According to DFT-PBEsol, SrPt4Sn (F-43m) has a formation enthalpy of -0.57 eV per atom.
According to PET-OMat-S (machine-learned potential), V11Mn intermetallic (Immm, #71) has a Voigt–Reuss–Hill shear modulus of 19.76 GPa, a VRH Young's modulus of 57.17 GPa, a ν_VRH of 0.447, a longitudinal wave velocity of the polycrystalline aggregate of 5.623 km s⁻¹, a polycrystalline transverse sound velocity of 1.746 km s⁻¹ and a Debye temperature Θ_D from the average sound velocity of 251.0 K.
According to DFT-PBEsol, hafnium aluminum gallium nitride (Hf6AlGa2N3) (C2/m, #12) has a Debye temperature Θ_D from the average sound velocity of 377.0 K.
At the DFT-r2SCAN level, CdMg5S2Se4 (P1, #1) shows a direction-averaged hole mass m_h (harmonic mean) of 0.582 mₑ.
According to PET-MAD-S 1.6 (machine-learned potential), silver germanide (Ag8Ge) (I4/mmm, #139) (cell parameters taken from Pd8Ge) has a K_0 of 197 GPa.
At the DFT-r2SCAN level, SrGe2P2 (R-3m) (+1.5% uniaxial strain along [0001]) shows a DOS within ~0.2 eV of E_F of 0.048 states/eV per atom.
According to DFT-r2SCAN, C4Ge3Pb2Si5 (R3m, #160) (pressure: 1 GPa) has a DOS within ~0.4 eV of E_F of 0.171 states/eV per atom.
At the rev-vdW-DF2 level, MoSe6Ta3Te2 (Pmm2, #25) shows a calculated band-gap energy of 0.00 eV.